| crystal | space group | functional | formation energy per atom [eV per atom] |
|---|---|---|---|
| MgPdAuSn | F-43m | r²SCAN | -0.47 |